PBE+D3(BJ) run on 1T-SnSe2 (P-3m1, #164), isolated sheet, 3L finished: conduction band minimum below the vacuum level = 5.26 eV [experiment: SnSe2 (P-3m1): electron affinity = 5.18 eV (n-type)]
LDA run on PdP2 (palladium phosphide) (C2/c, #15) finished: maximum phonon frequency at Γ (simulation cell) = 465.1 1/cm
r²SCAN run on (110)-oriented zinc-blende ZnO surface, t_film = 6.4 Å finished: conduction band minimum below the vacuum level = 4.38 eV [experiment: ZnO (P63mc): electron affinity = 4.2 eV (approximate value)]
PET-MAD-S 1.6+D3(BJ) (machine-learned potential) run on CsNaF2 (cesium sodium fluoride) (R-3m, #166), (11-20) facet, t_film = 5.7 Å finished: surface energy σ = 0.36 J/m2
r²SCAN run on Ga6Te2SSe3, isolated sheet (remark: doubtful: the cell and its end members may not have kept one structure) finished: mixing energy relative to isostructural Ga2TeSe and Ga2SSe sheets = -10.68 meV atom⁻¹
GGA-PBEsol run on Ca2SnO4 (calcium tin oxide) (Pbam, #55), (010) facet, t_film = 14.5 Å finished: conduction band minimum below the vacuum level = 2.41 eV
SevenNet-l3i5+D3(BJ) (machine-learned potential) run on BaSrTiSnO6 (I-4, #82) finished: V/N = 13.2 A^3/atom
GGA-PBEsol run on ScCd3 (P63/mmc), Lu substituting for Sc, 1 in 6 finished: lattice parameter a = 6.301 Å, length of lattice vector c = 4.818 Å, ⟨d⟩ from the doped site to its 12 NNs = 3.115 Å, ΔV/V (per-atom volumes) = 1.011 %
GGA-PBEsol run on GaAl5 (C2/m), neutral Al-on-Ga antisite, 36-atom cell, Ga-rich finished: E_form = -0.07 eV
PBE0@PBE run on (110)-oriented rock-salt BaS surface (Fm-3m, #225), t_film = 13.7 Å finished: conduction band minimum below the vacuum level = 1.35 eV [experiment: BaS (cubic, Fm-3m): electron affinity = 0.84 eV (800 K)]
GGA-PBEsol run on KGa3 intermetallic (Fm-3m, #225) finished: ΔH_f = 0.12 eV atom⁻¹
revPBE run on Nb2AsP (Imm2) (remark: doubtful: it includes the strain energy of another functional's geometry) finished: ΔH_f = -0.80 eV atom⁻¹
r²SCAN run on Zr2ScN3 (zirconium scandium nitride) (Immm, #71) finished: theoretical VBM–CBM gap = 0.00 eV
rSCAN run on YNbO4 (yttrium niobium oxide) (P21, #4), (100) facet, t_film = 5.1 Å finished: VBM depth below vacuum = 7.11 eV
rSCAN run on HfZr4Ti2N7 (Cm), C substituting for N (next to 1 Hf, 2 Ti and 3 Zr), 14.3% C finished: density of electronic states g(E) within roughly 0.4 eV on either side of the Fermi level = 0.339 states/eV per atom
GGA-PBE run on MoOS (Cmmm, #65) finished: V/N = 14.5 A^3/atom
PBE+D3(BJ) run on Ga2TeSe (P3m1, #156), arsenic at the selenium position (site 2 of 4), with 25% arsenic finished: lattice parameter a = 3.941 Å, length of lattice vector c = 32.06 Å, ⟨d⟩ from the doped site to its 3 NNs = 2.451 Å, ΔV/V (per-atom volumes) = -1.189 %
SevenNet-l3i5 (machine-learned potential) run on CaGaGe (P63/mmc), Si substituting for Ge, 1 in 12 finished: substitutional energy = 0.16 eV
SevenNet-l3i5 (machine-learned potential) run on Ba2ZrSnO6 (P4/mmm) finished: V/N = 15.0 A^3/atom
GGA-PBEsol run on Mo3Ag2 intermetallic (C2/m, #12), (100) facet, t_film = 6.8 Å finished: surface energy σ = 3.04 J/m2
GGA-PBEsol run on Cs4SnGeCl12 (R-3m, #166) finished: V/N = 30.3 A^3/atom
PET-OMat-S+D3(BJ) (machine-learned potential) run on In6TeSSe4 (Cm, #8) finished: V/N = 26.3 A^3/atom
PW91 run on InGaNAs (R3m), (11-20) surface, 7.4 Å film (remark: doubtful: the cell's symmetry or starting geometry may have kept it from a lower structure) finished: conduction band minimum below the vacuum level = 4.44 eV
GGA-PBEsol run on BaSn3 intermetallic (P63/mmc, #194), (0001) facet, t_film = 10.8 Å (remark: doubtful) finished: density of electronic states g(E) within roughly 0.2 eV on either side of the Fermi level = 0.337 states/eV per atom
TPSS run on (100)-oriented Li2Sr2CTe surface (Pmn21, #31), t_film = 8.2 Å finished: conduction band minimum below the vacuum level = 2.00 eV
PBE+D4 run on stishovite (SiO2) (P42/mnm, #136), (101) facet, t_film = 9.0 Å (remark: doubtful: it includes the strain energy of another functional's geometry) finished: surface energy σ = 2.36 J/m2 [experiment: SiO2 (amorphous): mean surface energy = 0.259 J/m² (296 K, surface enthalpy, dried precipitated silica gel, heat of solution calorimetry)]
GGA-PBEsol run on PbRuO4 (lead ruthenium oxide) (P-421m, #113), (100) facet, t_film = 4.7 Å finished: surface energy σ = 0.51 J/m2
r²SCAN run on MgZnSe2 (magnesium zinc selenide) (P3m1, #156), indium at the zinc position, 1-in-9 replacement (remark: doubtful) finished: substitutional energy = 1.25 eV
r²SCAN run on TaMoCN (P3m1, #156) finished: ΔH_f = -0.51 eV atom⁻¹
SevenNet-l3i5 (machine-learned potential) run on SnSi2Ge3 (P3m1, #156), antimony at the germanium position (next to 4 Si), 1-in-12 replacement finished: substitutional energy = 0.49 eV
GGA-PBEsol run on MgZnTe2 (P3m1), (11-20) surface, 4.4 Å film finished: conduction band minimum below the vacuum level = 3.02 eV
GGA-PBEsol run on (100)-oriented SiSn surface (Ama2, #40), d_slab = 6.3 Å, hydrogen termination finished: conduction band minimum below the vacuum level = 3.48 eV